We ran PET-OMat-S (machine-learned potential) on monoclinic Co3 Ni4 (C2/m, monoclinic) and found that its bulk modulus is 186 GPa.
When orthorhombic ordered Mg0.5Cd0.5Cu2O3 (Pmm2, orthorhombic) is calculated with SevenNet-0 (machine-learned potential), the bulk modulus is 73 GPa.
When A15 V3Pd (Pm-3n) is calculated with DFT-r2SCAN, the bulk modulus is 213 GPa.
We ran DFT-r2SCAN on monoclinic ordered In0.5Al0.5S (Cm, monoclinic) (at the lattice parameters of InAlSe2) and found that its bulk modulus is 8 GPa.
We ran DFT-r2SCAN on half-Heusler HfNiSn and found that its bulk modulus is 139 GPa.
When orthorhombic ordered Ta0.5Nb0.5W3 (Cmmm, orthorhombic) is calculated with DFT-r2SCAN, the bulk modulus is 285 GPa.
We ran DFT-r2SCAN on BaFeSeO6 (P312) and found that its bulk modulus is 115 GPa.
When cubic Co4 Ir1 Zr1 (F-43m, cubic) is calculated with DFT-r2SCAN, the bulk modulus is 216 GPa.
When cubic Co1 Pd7 (Fm-3m, cubic) is calculated with DFT-r2SCAN, the bulk modulus is 176 GPa.
We ran MACE-MPA-0 (machine-learned potential) on rhombohedral F6 Mn1 Ni1 (R-3, rhombohedral) and found that its bulk modulus is 33 GPa.
When tetragonal Pt1 Ta2 (I4/mcm, tetragonal) is calculated with PET-OMat-S (machine-learned potential), the bulk modulus is 229 GPa.
We ran DFT-r2SCAN on CaCd2S3 (C2/m) (on the lattice of CaMg2S3) and found that its bulk modulus is 108 GPa.
We ran DFT-r2SCAN on Cu2GeTe3 (Imm2) (at 2 GPa) and found that its bulk modulus is 65 GPa.
We ran PET-MAD-S 1.6 (machine-learned potential) on rhombohedral ordered Mg0.4Zn0.6S0.2Te0.8 (R3m, rhombohedral) and found that its bulk modulus is 44 GPa.
When tetragonal Ga2 Ni1 Ru2 (I4mm, tetragonal) is calculated with MACE-MPA-0 (machine-learned potential), the bulk modulus is 194 GPa.
When trigonal Au2 Pd7 (P-31m, trigonal) is calculated with EAM (force field), the bulk modulus is 183 GPa.
We ran SevenNet-l3i5 (machine-learned potential) on Ag3AuSe2 (R32) and found that its bulk modulus is 50 GPa.
We ran DFT-r2SCAN on orthorhombic Hf2 In1 O7 Y1 (Imma, orthorhombic) (at the lattice parameters of YInIr2O7) and found that its bulk modulus is 263 GPa.
When Al2NP (R3m) is calculated with PET-MAD-S 1.6+D3(BJ) (machine-learned potential), the bulk modulus is 124 GPa.
When Ru2NiAl4 (R-3m) is calculated with DFT-PBEsol, the bulk modulus is 164 GPa.
We ran PET-MAD-S 1.6 (machine-learned potential) on monoclinic Ag2 Au1 F6 Ga1 (C2/m, monoclinic) and found that its bulk modulus is 57 GPa.
When rhombohedral Bi2 Ge1 Se4 (R-3m, rhombohedral) is calculated with PET-OMat-S (machine-learned potential), the bulk modulus is 37 GPa.
When Sn2TiS6 (P-31m) is calculated with rev-vdW-DF2, the bulk modulus is 35 GPa.
We ran DFT-PBEsol on rhombohedral F6 Ir1 Y1 (R-3, rhombohedral) and found that its bulk modulus is 7 GPa.